Simulation summary

compound & case & theory & remark & average length of the bonds undergoing the stretching vibration [Å] \\
\hline
α-cristobalite SiO2(101) with 4.9 single silanols per nm² & band of the O-H stretch of OH bonded to Hf and Si (one mode per cell) at the reacting site after the step Hf-O-H* + SiMe3(NMe2) → Hf-O-SiMe3* + HNMe2 (earlier: HfCl4 binds at O-H and loses Cl as HCl, then H2O replaces the grafted group's Cl with OH, releasing HCl (three times)), 1.6 nm² cell & rev-vdW-DF2 & another conformer than in r2SCAN+rVV10; the product may have lower forms & 0.978 \\